| compound | symmetry | functional | density of states within about 0.4 eV of the Fermi energy [states/eV per atom] | spin polarization near E$_F$ [%] | max. atomic spin moment m$_s$ [Bohr magnetons] |
|---|---|---|---|---|---|
| MoNbS$_3$Se | Cm | HSE06+D3(BJ) | 0.196 | 6.53 | 0.450 |